DFT results

Formula  Case  Method  Remark  Harmonic vibrational frequency of mode 1 of 3 (ascending order) [cm^-1]  Harmonic vibrational frequency of mode 2 of 3 (ascending order) [cm^-1]  Harmonic vibrational frequency of mode 3 of 3 (ascending order) [cm^-1]
gaseous AsFBr⁻  singlet, anion of: bromofluoroarsenic  ωB97X-D3(BJ)  a ground state's spin is unsure  157  257  569